DFT results

When wurtzite InN (space group P63mc) (-0.75% uniaxial strain along [1-100]) is calculated with HSE06, the computed E_gap is 0.49 eV. In experiments on unstrained InN (wurtzite, P63mc), the band gap is 0.7 eV (298 K, approximate).
We ran HSE06 on ordered Ba0.5Sr0.5HfO3 (space group P4/mmm, #123) (uniaxial [010] strain of -1%) and found that its computed E_gap is 5.15 eV.
When CeHf3Si4 (space group Pm, #6) (uniaxial [100] strain of -0.5%) is calculated with r2SCAN, the computed E_gap is 0.00 eV.
When AgLi2F3 (space group Immm, #71) (at 4.5 gigapascals) is calculated with PBE0@PBE, the computed E_gap is 4.23 eV.
We ran HSE06 on Pb2SnTiO6 (space group P4/mmm, #123) and found that its computed E_gap is 3.06 eV.
We ran LAK on KSb2 (space group Fd-3m, #227) and found that its computed E_gap is 0.00 eV.
When ZrHf2SSe5 (space group P3m1, #156) (+1% strain along [0001], no Poisson relaxation) is calculated with HSE06@PBE, the computed E_gap is 1.17 eV.
When BAl7N8 (space group Cm, #8) is calculated with r2SCAN, the computed E_gap is 4.74 eV.